## yttrium silicide (Y₃Si), (010) thin film, roughly 14 Å in thickness, outermost Y sites occupied by La
PBEsol results
nearest-neighbor distance averaged over all atoms: 2.918 Å
thickness d from the bottommost to the topmost atom: 12.64 Å
substituent–host nearest-neighbor distance in the film: 2.953 Å